At the PET-MAD-S 1.6 (machine-learned potential) level, AgAsSe2 [R-3m] shows a ΔE_f of -0.08 eV/atom. Experimentally, AgAsSe2 (phase not stated) has a formation enthalpy of -54.4 kJ/mol (298 K, EMF).
According to r²SCAN, Cr1 N5 Zr4 [I4/m] has a ΔE_f of -1.71 eV/atom.
At the PBE level, Pd2CuSn [P-6m2] shows a ΔE_f of -0.08 eV/atom.
At the PBEsol level, As1 In3 P1 Sb1 [P3m1] shows a ΔE_f of -0.12 eV/atom.